Calculated properties

Within DFT-PBEsol, La2Zn2Al4SiGe in Amm2 is found to have a density of states within about 0.2 eV of the Fermi level of 0.512 states/eV per atom.

Within DFT-PBEsol, PuCl3 in P63/m (+3% biaxial strain in the (0001) plane) (remark: doubtful) is found to have a density of states within about 0.2 eV of the Fermi level of 2.318 states/eV per atom and a spin polarisation near the Fermi level of 100 %.

Within SOGGA, NbMoSSe3 in P3m1, No. 156 is found to have a density of states within about 0.2 eV of the Fermi level of 0.505 states/eV per atom.

BaAgGe3 in I4mm, No. 107 was studied in DFT (LDA), where its density of states within about 0.2 eV of the Fermi level equals 0.230 states/eV per atom.

Ti2AlC MAX phase was studied in rMS-RPBEl, where its density of states within about 0.2 eV of the Fermi level equals 0.341 states/eV per atom.

Within r²SCAN+D3(BJ)-ATM, TiNbRu3Ga in Amm2 is found to have a density of states within about 0.2 eV of the Fermi level of 0.169 states/eV per atom.

CsCdBi in P4/nmm, No. 129 (under +3.6% shear between [100] and [001]) was studied in DFT (LDA), where its density of states within about 0.2 eV of the Fermi level equals 0.116 states/eV per atom, its energy relative to the unstrained cell equals 0.672 meV/atom and its shear stress equals 0.179 GPa.

Within r²SCAN+rVV10, MgNb2Rh3 in P4/mmm, No. 123 is found to have a density of states within about 0.2 eV of the Fermi level of 0.829 states/eV per atom.

L12 Ag3In (-0.5% uniaxial deformation along [111]) was studied in DFT-PBEsol, where its density of states within about 0.2 eV of the Fermi level equals 0.295 states/eV per atom and its mean Fermi velocity equals 12.22 10⁵ m/s.

Within DFT-r2SCAN, LaGe2 in R-3m, No. 166 is found to have a density of states within about 0.2 eV of the Fermi level of 0.591 states/eV per atom, a mean Fermi velocity of 4.674 10⁵ m/s, a Drude plasma energy (mean over directions) of 3.947 eV, a Drude plasma energy (in the basal plane) of 4.329 eV, a Drude plasma energy (along c) of 3.045 eV and a resistivity times mean free path, ρλ (mean over directions) of 16.15 10⁻¹⁶ Ω m².

Zr2FeHg in P4/mmm was studied in DFT-PBEsol, where its density of states within about 0.2 eV of the Fermi level equals 0.871 states/eV per atom, its mean Fermi velocity equals 3.383 10⁵ m/s, its spin polarisation near the Fermi level equals 12.38 %, its shear modulus (Hill average) equals 22.74 GPa, its Young's modulus (Hill average) equals 64.28 GPa and its elastic constant C11 equals 167.6 GPa.

Heusler FeCo2Ge in Fm-3m, No. 225 was studied in MS0, where its density of states within about 0.2 eV of the Fermi level equals 0.246 states/eV per atom, its mean Fermi velocity equals 6.522 10⁵ m/s, its spin polarisation near the Fermi level equals 27.11 % and its largest spin moment on one atom equals 3.046 μB.